formula; symmetry; case; functional; remark; result
η2-CuAl; C2/m; r2SCAN structure, axes b < c < a; PBEsol + Boltzmann transport with a constant mean free path; the same calculation in r2SCAN missed its lab check; "effective carrier density derived from the magnitude of the averaged Hall coefficient at 295 K 4.94 ×10²² cm⁻³; Hall-effect mobility at 295 K per nm of carrier mean free path 1.05 cm²/(V s)"
interstitial O at the asymmetric 48.9° Σ51 (1 -4 0)/(-10 -2 7) grain boundary in bcc Mo; -; site ranked 89 of 121 from the most stable by a learned potential, 0.81 solute atoms per nm²; PBEsol; not checked against measurements; segregation energy E_seg, referenced to the lowest-energy site in bulk Mo (negative means segregation is favorable) -0.80 eV